| formula | space group | method | result | measured |
|---|---|---|---|---|
| pyrochlore Sm2Sn2O7 | - | DFT (r2SCAN) | ρ 7.39 g/cc; ΔE vs. competing phases -111 meV per atom | - |
| LiScSi2O6 pyroxene | C2/c | DFT (r2SCAN) | ρ 3.07 g/cc; ΔE vs. competing phases -5 meV per atom; cohesive energy E_c 6.37 eV/atom | - |
| beta-GaS | - | r2SCAN+rVV10 | ρ 3.92 g/cc; ΔE vs. competing phases -92 meV per atom; cohesive energy E_c 3.81 eV/atom | density 3.86 g/cm³ (298 K) |
| PbDy2Te4 | P2/m | hybrid DFT (HSE06) | ρ 6.91 g/cc; ΔE vs. competing phases 28 meV per atom | - |